A tin atom occupying an arsenic lattice site in arsenic selenide (As2Se3) in C2/m, no. 12 (4i lattice site, nearest-neighbour shell of 6 Se atoms, mean separation 2.68 Å) was studied in HSE, where its distance from the Sn atom to its nearest neighbour, Se (charge +1) equals 2.63 Å, its displacement of the Sn atom from the lattice site (charge +1) equals 0.04 Å, its distance from the Sn atom to its nearest neighbour, Se (charge -1) equals 2.81 Å and its displacement of the Sn atom from the lattice site (charge -1) equals 0.13 Å. the gas-phase ion-pair formation e⁻ + VO(OiPr) → VO⁻ + OiPr⁺ (rearranged) + e⁻ was studied in ωB97M-V//ωB97X-D3(BJ) (remark: not checked against measurements), where its thermochemical threshold energy at 0 K equals 8.51 eV. the surface reaction WHCl5* + H* ⟶ WCl5* + H2* on the W(110) slab was studied in RPBE//rev-vdW-DF2 (remark: this method puts whole depositions too far uphill; a pose with a barely broken bond is lower), where its reaction energy (each species adsorbed separately) equals -0.29 eV. AlCuY in P-62m, no. 189 (r²SCAN geometry) was studied in r²SCAN + SOC, where its ballistic conductance per area (across the (0001) plane) equals 0.530 ×10¹⁵ S/m², its ballistic conductance per area (across the (10-10) plane) equals 0.448 ×10¹⁵ S/m², its ballistic conductance per area (across the (11-20) plane) equals 0.449 ×10¹⁵ S/m² and its ballistic conductance per area (across the (10-11) plane) equals 0.564 ×10¹⁵ S/m².